Computed values

compound  space group  system  functional  remark  result
interstitial P in the Pd(100) subsurface  -  1.6 P atoms/nm², lowest-energy site 2.15–4.3 Å below the surface  rev-vdW-DF2  -  largest displacement of a host atom 0.47 Å; strain energy of the host lattice 1.51 eV
(0001)-oriented β-Si$_{3}$N$_{4}$ with 6.0 NH$_{2}$ and 6.0 NH surface species per nm²  -  band of the symmetric N-H stretch of NH2 bonded to Hf (one mode per cell) at the reacting site before the step N-HfCl2(NH2)* + NH3 → N-HfCl(NH2)2* + HCl (earlier: HfCl4 binds at N-H and loses Cl as HCl, then NH3 replaces the grafted group's Cl with NH2, releasing HCl), lateral cell size 1.5 nm²  rev-vdW-DF2  not checked against measurements  infrared intensity (per cell, field normal to the surface) 0.4 km/mol
otherwise clean Si0.75Ge0.25(001)-2×1  -  band of the Si-H stretch of SiH bonded to three Si (one mode per cell) at the reacting site before the step Cl* + H* → HCl(g) (at the two atoms of one dimer (Si-Cl and Si-H)), lateral cell size 2.4 nm²  rev-vdW-DF2  -  mean length of the stretching bonds 1.503 Å
zinc-blende ZnS  No. 216  ($\mathrm{H_{i}}$–$\mathrm{v_{S}}$) defect complex, charge -1, C2v symmetry, local vibrational mode: the highest of 3, an asymmetric Zn-H-Zn stretch  PBEsol at r2SCAN's lattice  the cell may be too small; rough, as the stretch pulls hard on its neighbours  harmonic wavenumber (64-site cell, one k-point) 1478 cm-1